We ran r2SCAN+rVV10 on monoclinic Ta2IrS6 (C2/m, no. 12) and found that its imaginary dielectric function ε_2 (interband only) at 0.5 eV is 7.3, its imaginary dielectric function ε_2 (interband only) at 0.75 eV is 2.0, its imaginary dielectric function ε_2 (interband only) at 1 eV is 1.4, its imaginary dielectric function ε_2 (interband only) at 1.25 eV is 2.3, its imaginary dielectric function ε_2 (interband only) at 1.5 eV is 3.0 and its imaginary dielectric function ε_2 (interband only) at 2 eV is 4.1.
We ran DFT-r2SCAN on Ni2Ir (Immm) and found that its imaginary dielectric function ε_2 (interband only) at 3 eV is 16 and its imaginary dielectric function ε_2 (interband only) at 5 eV is 5.2.
We ran DFT-r2SCAN on trigonal NaYCu2Sb2 (P-3m1, no. 164) and found that its imaginary dielectric function ε_2 (interband only) at 3 eV is 12 and its imaginary dielectric function ε_2 (interband only) at 5 eV is 9.8.
We ran DFT-r2SCAN on Rh2Be7 (Cmcm) and found that its imaginary dielectric function ε_2 (interband only) at 3 eV is 11 and its imaginary dielectric function ε_2 (interband only) at 5 eV is 6.9.
When rhombohedral Sc2Ru3Cu (R-3m, no. 166) is calculated with DFT-r2SCAN, the imaginary dielectric function ε_2 (interband only) at 0.5 eV is 70, the imaginary dielectric function ε_2 (interband only) at 0.75 eV is 64, the imaginary dielectric function ε_2 (interband only) at 1 eV is 53, the imaginary dielectric function ε_2 (interband only) at 1.25 eV is 49, the imaginary dielectric function ε_2 (interband only) at 1.5 eV is 48 and the imaginary dielectric function ε_2 (interband only) at 2 eV is 30.
We ran DFT-r2SCAN on orthorhombic ScRuSn (Cmcm, no. 63) and found that its imaginary dielectric function ε_2 (interband only) at 0.5 eV is 37, its imaginary dielectric function ε_2 (interband only) at 0.75 eV is 23, its imaginary dielectric function ε_2 (interband only) at 1 eV is 14, its imaginary dielectric function ε_2 (interband only) at 1.25 eV is 19, its imaginary dielectric function ε_2 (interband only) at 1.5 eV is 24 and its imaginary dielectric function ε_2 (interband only) at 2 eV is 21.
We ran DFT-r2SCAN on Ni2Al5 (C2/c) and found that its imaginary dielectric function ε_2 (interband only) at 0.5 eV is 65, its imaginary dielectric function ε_2 (interband only) at 0.75 eV is 47, its imaginary dielectric function ε_2 (interband only) at 1 eV is 40, its imaginary dielectric function ε_2 (interband only) at 1.25 eV is 38, its imaginary dielectric function ε_2 (interband only) at 1.5 eV is 34 and its imaginary dielectric function ε_2 (interband only) at 2 eV is 35.
We ran DFT-r2SCAN on tetragonal YPt7Sb2 (I4/mmm, no. 139) and found that its imaginary dielectric function ε_2 (interband only) at 0.5 eV is 43, its imaginary dielectric function ε_2 (interband only) at 0.75 eV is 44, its imaginary dielectric function ε_2 (interband only) at 1 eV is 55, its imaginary dielectric function ε_2 (interband only) at 1.25 eV is 41, its imaginary dielectric function ε_2 (interband only) at 1.5 eV is 27 and its imaginary dielectric function ε_2 (interband only) at 2 eV is 25.
When tetragonal CuMg2GeSe4 (I-42m, no. 121) is calculated with r2SCAN+rVV10, the imaginary dielectric function ε_2 (interband only) at 3 eV is 2.5 and the imaginary dielectric function ε_2 (interband only) at 5 eV is 4.8.
We ran DFT-r2SCAN on tetragonal Mg4GaSn4 (I4/mmm, no. 139) and found that its imaginary dielectric function ε_2 (interband only) at 0.5 eV is 158, its imaginary dielectric function ε_2 (interband only) at 0.75 eV is 103, its imaginary dielectric function ε_2 (interband only) at 1 eV is 74, its imaginary dielectric function ε_2 (interband only) at 1.25 eV is 63, its imaginary dielectric function ε_2 (interband only) at 1.5 eV is 39 and its imaginary dielectric function ε_2 (interband only) at 2 eV is 26.
When Mg4Pt5In (P4/mmm) is calculated with DFT-r2SCAN, the imaginary dielectric function ε_2 (interband only) at 0.5 eV is 64, the imaginary dielectric function ε_2 (interband only) at 0.75 eV is 25, the imaginary dielectric function ε_2 (interband only) at 1 eV is 22, the imaginary dielectric function ε_2 (interband only) at 1.25 eV is 20, the imaginary dielectric function ε_2 (interband only) at 1.5 eV is 18 and the imaginary dielectric function ε_2 (interband only) at 2 eV is 14.
When monoclinic La3Ni2Ga4 (C2/m, no. 12) is calculated with DFT-r2SCAN, the imaginary dielectric function ε_2 (interband only) at 0.5 eV is 67, the imaginary dielectric function ε_2 (interband only) at 0.75 eV is 49, the imaginary dielectric function ε_2 (interband only) at 1 eV is 42, the imaginary dielectric function ε_2 (interband only) at 1.25 eV is 31, the imaginary dielectric function ε_2 (interband only) at 1.5 eV is 23 and the imaginary dielectric function ε_2 (interband only) at 2 eV is 19.
We ran DFT-r2SCAN on orthorhombic Au3Al (Immm, no. 71) and found that its imaginary dielectric function ε_2 (interband only) at 3 eV is 11 and its imaginary dielectric function ε_2 (interband only) at 5 eV is 4.5.
When rhombohedral La2Pt6CuB (R-3m, no. 166) is calculated with DFT-r2SCAN, the imaginary dielectric function ε_2 (interband only) at 3 eV is 12 and the imaginary dielectric function ε_2 (interband only) at 5 eV is 8.5.
When monoclinic Cu3SnSe3S (Cm, no. 8) is calculated with DFT-r2SCAN, the imaginary dielectric function ε_2 (interband only) at 0.5 eV is 17, the imaginary dielectric function ε_2 (interband only) at 0.75 eV is 8.7, the imaginary dielectric function ε_2 (interband only) at 1 eV is 3.5, the imaginary dielectric function ε_2 (interband only) at 1.25 eV is 2.1, the imaginary dielectric function ε_2 (interband only) at 1.5 eV is 3.8 and the imaginary dielectric function ε_2 (interband only) at 2 eV is 4.5.
When tetragonal Li2La2Rh4B (I4/mmm, no. 139) is calculated with DFT-r2SCAN, the imaginary dielectric function ε_2 (interband only) at 0.5 eV is 15, the imaginary dielectric function ε_2 (interband only) at 0.75 eV is 19, the imaginary dielectric function ε_2 (interband only) at 1 eV is 29, the imaginary dielectric function ε_2 (interband only) at 1.25 eV is 26, the imaginary dielectric function ε_2 (interband only) at 1.5 eV is 18 and the imaginary dielectric function ε_2 (interband only) at 2 eV is 19.
When cubic TaNi4Pd (F-43m, no. 216) is calculated with DFT-r2SCAN, the imaginary dielectric function ε_2 (interband only) at 3 eV is 23 and the imaginary dielectric function ε_2 (interband only) at 5 eV is 8.6.
We ran DFT-r2SCAN on Au3Ge (Pmm2) and found that its imaginary dielectric function ε_2 (interband only) at 0.5 eV is 56, its imaginary dielectric function ε_2 (interband only) at 0.75 eV is 65, its imaginary dielectric function ε_2 (interband only) at 1 eV is 51, its imaginary dielectric function ε_2 (interband only) at 1.25 eV is 38, its imaginary dielectric function ε_2 (interband only) at 1.5 eV is 28 and its imaginary dielectric function ε_2 (interband only) at 2 eV is 19.
When orthorhombic La4Ni13C4 (Cmmm, no. 65) is calculated with DFT-r2SCAN, the imaginary dielectric function ε_2 (interband only) at 3 eV is 13 and the imaginary dielectric function ε_2 (interband only) at 5 eV is 8.2.
We ran DFT-r2SCAN on rhombohedral La2Zn12Al5 (R-3m, no. 166) and found that its imaginary dielectric function ε_2 (interband only) at 3 eV is 17 and its imaginary dielectric function ε_2 (interband only) at 5 eV is 5.2.
We ran DFT-r2SCAN on hexagonal Zr3GeC2 (P63/mmc, no. 194) and found that its imaginary dielectric function ε_2 (interband only) at 0.5 eV is 25, its imaginary dielectric function ε_2 (interband only) at 0.75 eV is 20, its imaginary dielectric function ε_2 (interband only) at 1 eV is 21, its imaginary dielectric function ε_2 (interband only) at 1.25 eV is 22, its imaginary dielectric function ε_2 (interband only) at 1.5 eV is 24 and its imaginary dielectric function ε_2 (interband only) at 2 eV is 20.
When Zr2NiN (Cmcm) is calculated with DFT-r2SCAN, the imaginary dielectric function ε_2 (interband only) at 3 eV is 13 and the imaginary dielectric function ε_2 (interband only) at 5 eV is 6.8.
We ran DFT-r2SCAN on tetragonal La2Ir3AgSb4 (P-4m2, no. 115) and found that its imaginary dielectric function ε_2 (interband only) at 0.5 eV is 48, its imaginary dielectric function ε_2 (interband only) at 0.75 eV is 27, its imaginary dielectric function ε_2 (interband only) at 1 eV is 23, its imaginary dielectric function ε_2 (interband only) at 1.25 eV is 19, its imaginary dielectric function ε_2 (interband only) at 1.5 eV is 14 and its imaginary dielectric function ε_2 (interband only) at 2 eV is 11.
We ran DFT-r2SCAN on orthorhombic AgAu2Zn3 (Cmmm, no. 65) and found that its imaginary dielectric function ε_2 (interband only) at 3 eV is 11 and its imaginary dielectric function ε_2 (interband only) at 5 eV is 3.3.
We ran DFT-r2SCAN on cubic Ta15W (Pm-3m, no. 221) and found that its imaginary dielectric function ε_2 (interband only) at 0.5 eV is 21, its imaginary dielectric function ε_2 (interband only) at 0.75 eV is 8.5, its imaginary dielectric function ε_2 (interband only) at 1 eV is 6.3, its imaginary dielectric function ε_2 (interband only) at 1.25 eV is 7.0, its imaginary dielectric function ε_2 (interband only) at 1.5 eV is 7.0 and its imaginary dielectric function ε_2 (interband only) at 2 eV is 6.9.
We ran DFT-r2SCAN on hexagonal Ag2InGa2 (P63/mmc, no. 194) and found that its imaginary dielectric function ε_2 (interband only) at 0.5 eV is 68, its imaginary dielectric function ε_2 (interband only) at 0.75 eV is 33, its imaginary dielectric function ε_2 (interband only) at 1 eV is 31, its imaginary dielectric function ε_2 (interband only) at 1.25 eV is 40, its imaginary dielectric function ε_2 (interband only) at 1.5 eV is 45 and its imaginary dielectric function ε_2 (interband only) at 2 eV is 30.
When orthorhombic Sc2Pt4GaSn (Amm2, no. 38) is calculated with DFT-r2SCAN, the imaginary dielectric function ε_2 (interband only) at 3 eV is 12 and the imaginary dielectric function ε_2 (interband only) at 5 eV is 11.
When La2Ni4GaP3 (P-4m2) is calculated with DFT-r2SCAN, the imaginary dielectric function ε_2 (interband only) at 0.5 eV is 50, the imaginary dielectric function ε_2 (interband only) at 0.75 eV is 28, the imaginary dielectric function ε_2 (interband only) at 1 eV is 18, the imaginary dielectric function ε_2 (interband only) at 1.25 eV is 17, the imaginary dielectric function ε_2 (interband only) at 1.5 eV is 17 and the imaginary dielectric function ε_2 (interband only) at 2 eV is 11.
We ran DFT-r2SCAN on cubic TiRhPdIn (F-43m, no. 216) and found that its imaginary dielectric function ε_2 (interband only) at 0.5 eV is 60, its imaginary dielectric function ε_2 (interband only) at 0.75 eV is 46, its imaginary dielectric function ε_2 (interband only) at 1 eV is 23, its imaginary dielectric function ε_2 (interband only) at 1.25 eV is 24, its imaginary dielectric function ε_2 (interband only) at 1.5 eV is 19 and its imaginary dielectric function ε_2 (interband only) at 2 eV is 16.
When tetragonal BaCu4Zn9 (I4/mcm, no. 140) is calculated with DFT-r2SCAN, the imaginary dielectric function ε_2 (interband only) at 3 eV is 13 and the imaginary dielectric function ε_2 (interband only) at 5 eV is 4.6.
When orthorhombic Ni4InSi (Pmc21, no. 26) is calculated with DFT-r2SCAN, the imaginary dielectric function ε_2 (interband only) at 0.5 eV is 60, the imaginary dielectric function ε_2 (interband only) at 0.75 eV is 81, the imaginary dielectric function ε_2 (interband only) at 1 eV is 55, the imaginary dielectric function ε_2 (interband only) at 1.25 eV is 32, the imaginary dielectric function ε_2 (interband only) at 1.5 eV is 27 and the imaginary dielectric function ε_2 (interband only) at 2 eV is 16.
When cubic Hf2CoIr (Fm-3m, no. 225) is calculated with DFT-r2SCAN, the imaginary dielectric function ε_2 (interband only) at 3 eV is 15 and the imaginary dielectric function ε_2 (interband only) at 5 eV is 14.